Computed values

one He atom on free-standing monolayer 1H-MoS2 with a vacancy of one Mo and all its six S neighbours was studied in r2SCAN+rVV10 (remark: the empty opening is metastable), where its zero-point correction to the energy relative to the free gas (at the transition state for passing through) equals 0.028 eV.